Calculated properties

At the HSE06+SOC level, CB electrons in zinc sulphide (P3m1, No. 156) shows a Seebeck coefficient at 900 K and a carrier concentration of 1e+18 cm⁻³ of -433 uV/K, a Seebeck coefficient at 900 K and a carrier concentration of 1e+19 cm⁻³ of -241 uV/K and a Seebeck coefficient at 900 K and a carrier concentration of 1e+20 cm⁻³ of -86 uV/K.

At the HSE06+SOC level, CB electrons in BiSbTe3 (P2/m, No. 10) shows a Seebeck coefficient at 900 K and a carrier concentration of 1e+18 cm⁻³ of 24 uV/K and a Seebeck coefficient at 900 K and a carrier concentration of 1e+19 cm⁻³ of -5 uV/K.

At the HSE06+SOC level, holes in Ag2CdSnS4 (Pm) shows a Seebeck coefficient at 900 K and a carrier concentration of 1e+18 cm⁻³ of -146 uV/K, a Seebeck coefficient at 900 K and a carrier concentration of 1e+19 cm⁻³ of 192 uV/K, a Seebeck coefficient at 900 K and a carrier concentration of 1e+20 cm⁻³ of 284 uV/K and a Seebeck coefficient at 900 K and a carrier concentration of 1e+21 cm⁻³ of 132 uV/K.

According to HSE06+SOC, electrons in half-Heusler VCoSn (F-43m) has a Seebeck coefficient at 900 K and a carrier concentration of 1e+18 cm⁻³ of -643 uV/K, a Seebeck coefficient at 900 K and a carrier concentration of 1e+19 cm⁻³ of -581 uV/K, a Seebeck coefficient at 900 K and a carrier concentration of 1e+20 cm⁻³ of -386 uV/K and a Seebeck coefficient at 900 K and a carrier concentration of 1e+21 cm⁻³ of -200 uV/K.

At the HSE06+SOC level, CB electrons in Ba5Bi2OTe (P4/mmm, No. 123) shows a Seebeck coefficient at 900 K and a carrier concentration of 1e+18 cm⁻³ of -18 uV/K, a Seebeck coefficient at 900 K and a carrier concentration of 1e+19 cm⁻³ of -274 uV/K, a Seebeck coefficient at 900 K and a carrier concentration of 1e+20 cm⁻³ of -171 uV/K and a Seebeck coefficient at 900 K and a carrier concentration of 1e+21 cm⁻³ of -102 uV/K.

At the HSE06+SOC level, holes in InSbTe2 (R3m) shows a Seebeck coefficient at 900 K and a carrier concentration of 1e+18 cm⁻³ of 4 uV/K.

At the r2SCAN+SOC level, p-type carriers in tetradymite-type Sb2Te2Se (remark: The undoped crystal's own electrons and holes change the coefficient by 10 μV/K or more up to 10¹⁸ per cm³ at 300 K, up to 10¹⁹ at 600 K and up to 10²⁰ at 900 K, and the second set's often at heavier doping and lower temperature too. Those values hang on the gap, and on giving electrons and holes the same relaxation time. r2SCAN usually makes a gap too narrow. HSE06 gives these bands a gap of 0.03 eV) shows a Seebeck coefficient at 900 K and a carrier concentration of 1e+18 cm⁻³ of 30 uV/K.

According to HSE06+SOC, p-type carriers in vacancy-ordered double perovskite cesium hexabromoplatinate (Fm-3m, No. 225) has a Seebeck coefficient at 900 K and a carrier concentration of 1e+18 cm⁻³ of 819 uV/K, a Seebeck coefficient at 900 K and a carrier concentration of 1e+19 cm⁻³ of 621 uV/K, a Seebeck coefficient at 900 K and a carrier concentration of 1e+20 cm⁻³ of 423 uV/K and a Seebeck coefficient at 900 K and a carrier concentration of 1e+21 cm⁻³ of 230 uV/K.

At the HSE06+SOC level, CB electrons in CaBi2O5 (Cmcm, No. 63) shows a Seebeck coefficient at 900 K and a carrier concentration of 1e+18 cm⁻³ of -5 uV/K, a Seebeck coefficient at 900 K and a carrier concentration of 1e+19 cm⁻³ of -5 uV/K, a Seebeck coefficient at 900 K and a carrier concentration of 1e+20 cm⁻³ of -4 uV/K and a Seebeck coefficient at 900 K and a carrier concentration of 1e+21 cm⁻³ of -1 uV/K.

According to r2SCAN+SOC, p-type carriers in AgSnAsTe3 (P2_1/m, No. 11) (remark: The undoped crystal's own electrons and holes change the coefficient by 10 μV/K or more up to 10¹⁹ per cm³ at 600 K and up to 10²⁰ at 900 K, and the second set's often at heavier doping and lower temperature too. Those values, of which some even have their sign reversed, hang on the gap, and on giving electrons and holes the same relaxation time. r2SCAN usually makes a gap too narrow. HSE06 gives these bands a gap of 0.53 eV) has a Seebeck coefficient at 900 K and a carrier concentration of 1e+18 cm⁻³ of -87 uV/K and a Seebeck coefficient at 900 K and a carrier concentration of 1e+19 cm⁻³ of -39 uV/K.

At the r2SCAN+SOC level, p-type carriers in ordered Na0.5Li1.5Si3 (Pnma, No. 62) (remark: The undoped crystal's own electrons and holes change the coefficient by 10 μV/K or more up to 10¹⁸ per cm³ at 300 K, up to 10¹⁹ at 600 K and up to 10²⁰ at 900 K, and the second set's often at heavier doping and lower temperature too. Those values hang on the gap, and on giving electrons and holes the same relaxation time. r2SCAN usually makes a gap too narrow. HSE06 gives these bands a gap of 0.47 eV) shows a Seebeck coefficient at 900 K and a carrier concentration of 1e+18 cm⁻³ of 13 uV/K and a Seebeck coefficient at 900 K and a carrier concentration of 1e+19 cm⁻³ of 54 uV/K.

According to HSE06+SOC, p-type carriers in clinopyroxene CaZnGe2O6 (C2/c, No. 15) has a Seebeck coefficient at 900 K and a carrier concentration of 1e+18 cm⁻³ of 826 uV/K, a Seebeck coefficient at 900 K and a carrier concentration of 1e+19 cm⁻³ of 628 uV/K, a Seebeck coefficient at 900 K and a carrier concentration of 1e+20 cm⁻³ of 430 uV/K and a Seebeck coefficient at 900 K and a carrier concentration of 1e+21 cm⁻³ of 234 uV/K.